Calculated properties

crystal	space group	system	theory	remark	result	measured
monoclinic Bi3SbS3Te3	Pm, no. 6	-	HSE06+D3(BJ)	-	average volume per atom 28.0 Å³/atom	-
rhombohedral Pb2Sb2STe4	R3m, no. 160	-	rVV10	-	compression modulus 33 GPa	-
LiBiH6	P312	-	HISS+SOC	doubtful	calculated minimum vertical band gap 0.904 eV	-
hexagonal boron nitride	-	ε_biax = -1.2% in the (0001) plane	rev-vdW-DF2	-	energy relative to the unstrained structure 9.032 meV atom⁻¹; mean in-plane stress (negative in compression) -13.66 GPa	-
BaNiO2	Cmcm	+3.6% shear strain between [001] and [010]	HSE06	-	calculated band gap 2.77 eV	-
rhombohedral BaMgAg2	R-3m, no. 166	-	SOGGA	-	density of electronic states g(E) within roughly 0.2 eV on either side of the Fermi level 0.534 states/eV per atom; average v_F 5.811 10⁵ m/s	-
trigonal BaLaNi2Bi2	P-3m1, no. 164	-	HSE06	-	density of electronic states g(E) within roughly 0.2 eV on either side of the Fermi level 0.304 states/eV per atom	-
tetragonal SrPtGe3	I4mm, no. 107	pressurized to 5 GPa	r²SCAN	-	lowest optical-branch frequency at the BZ center (negative for an imaginary mode) 97.73 cm⁻¹	-
CdPb5S2Se4	P1	-	r²SCAN	-	lowest optical-branch frequency at the BZ center (negative for an imaginary mode) 36.70 cm⁻¹	-
tetragonal Ni2AgIn	P4/mmm, no. 123	-	HSE12s	doubtful	average v_F 5.236 10⁵ m/s	-
rhombohedral Ca2PtCu3	R-3m, no. 166	-	r²SCAN	-	300 K lattice-scattering resistivity in the basal plane 25.15 μΩ cm; c-axis resistivity due to electron-phonon scattering at 300 K 23.37 μΩ cm; e-ph coupling constant 0.334; conduction-electron mean free path at 300 K 8.102 nm	-
hexagonal W2P3	P-6m2, no. 187	-	PET-MAD-S 1.6 (machine-learned potential)	-	C44 113.1 GPa; Poisson's ratio from the Hill-averaged bulk and shear moduli 0.256; longitudinal wave velocity of the polycrystalline aggregate 5.852 km s⁻¹; transverse wave speed c_T in a polycrystalline solid 3.353 km s⁻¹; θ_D from the mean sound velocity 444.1 K	-
cubic Rb2SeCl6	Fm-3m, no. 225	same cell size and shape as Rb2SnCl6	TM	-	calculated band gap 2.44 eV	-
hexagonal TiPt6Si4	P-6m2, no. 187	-	mBEEF	-	density of electronic states g(E) within roughly 0.4 eV on either side of the Fermi level 0.425 states/eV per atom	-
cinnabar (HgS)	P3221	-4.5% biaxial strain in the (10-10) plane	PBEsol on HSE06 bands with spin–orbit coupling	-	directionally averaged electron mobility at 300 K 54.22 cm² V⁻¹ s⁻¹; electron mobility at 300 K averaged over directions in the strained plane 59.20 cm² V⁻¹ s⁻¹; out-of-plane component of the electron mobility μ_n under in-plane strain (300 K) 44.26 cm² V⁻¹ s⁻¹; μ_p at 300 K (isotropic average) 24.43 cm² V⁻¹ s⁻¹; mean in-plane hole mobility at 300 K (plane of strain) 29.03 cm² V⁻¹ s⁻¹; hole mobility perpendicular to the strained plane at 300 K 15.21 cm² V⁻¹ s⁻¹	unstrained HgS (trigonal, P3121): electron mobility = 45 cm²/(V s) (300 K, Hall mobility)
monoclinic Cu2InAlO4	C2/m, no. 12	-	PBEsol	-	G_H 54.09 GPa; Young's modulus E in the Hill approximation 145.2 GPa; Poisson's ratio from the Hill-averaged bulk and shear moduli 0.343; longitudinal wave velocity of the polycrystalline aggregate 6.210 km s⁻¹; transverse wave speed c_T in a polycrystalline solid 3.039 km s⁻¹	-
V3B4	Immm	-	MS-PBEl	-	formation energy from the elements -0.82 eV atom⁻¹	formation enthalpy = -486.6 kJ/mol (298 K)
La2AgAu	Amm2	-	r²SCAN	-	conduction-electron mean free path at 300 K 5.826 nm	-
tetragonal YSc2InN4	P4mm, no. 99	-	PBEsol	-	effective mass of electrons 0.24 mₑ	-
Sc4Ga3N7	R3m	-	HSE12s	-	calculated band gap 1.85 eV	-
cubic Zr3Zn	Pm-3n, no. 223	-	PET-OMAD-S (machine-learned potential)	-	compression modulus 99 GPa	-
orthorhombic K2Li4BiSb	Pmm2, no. 25	ε_[001] = -1.5%, uniaxial	HSE06	-	calculated minimum vertical band gap 1.118 eV; energy relative to the unstrained structure 0.248 meV atom⁻¹; uniaxial stress σ (positive in tension) -0.191 GPa	-
Cd2SrBr6	P-62m	-	PET-MAD-S 1.6 (machine-learned potential)	without LO-TO splitting	ω_max(Γ) 163 cm⁻¹	-
monoclinic Cs2CaCd2Te4	C2/m, no. 12	-	PET-MAD-S 1.6 (machine-learned potential)	-	lowest optical-branch frequency at the BZ center (negative for an imaginary mode) 41.93 cm⁻¹	-
rhombohedral ZnHgGe2O6	R3, no. 146	-	HSE12+SOC	-	calculated band gap 3.05 eV	-
BaSiP2O8	C2/m	at 3 GPa	r2SCAN+D4	-	static relative permittivity 7.4	-
orthorhombic Zn2Cl3Br	Pmm2, no. 25	-	MGGAC	doubtful	m_h* (harmonic average over directions) 1.480 mₑ	-
rhombohedral Ca2Pt3Cu	R-3m, no. 166	-	WC	-	density of electronic states g(E) within roughly 0.2 eV on either side of the Fermi level 0.571 states/eV per atom	-
monoclinic KRbMgZn2Se4	Cm, no. 8	-	PBEsol	-	average volume per atom 25.1 Å³/atom	-
LaPtGe	P63/mmc	-	HSE06	doubtful: it includes the strain energy of another functional's geometry	formation energy from the elements -1.20 eV atom⁻¹	-
orthorhombic AlB2N3	Cmc21, no. 36	ε_biax = +1% in the (001) plane	PBEsol	-	average volume per atom 7.3 Å³/atom	-
tetragonal Nb2MoRu4Ag	P4/mmm, no. 123	-	PBEsol	-	compression modulus 249 GPa	-